DFT results

| Compound | Space group | Theory | Remark | Enthalpy of formation [eV/atom] |
|---|---|---|---|---|
| Zn6Se5O | P31m, trigonal | hybrid DFT (HSE06) | doubtful: it includes the strain energy of another functional's geometry | -0.92 |
| AgInSn | Amm2, orthorhombic | r2SCAN+SOC | - | 0.06 |
| TiMoCo6 | P4/mmm | BLYP | doubtful: it includes the strain energy of another functional's geometry | -0.10 |
| Ba3Sc2Cu2O5S2 | I4/mmm, tetragonal | GAM | doubtful: it includes the strain energy of another functional's geometry | -2.04 |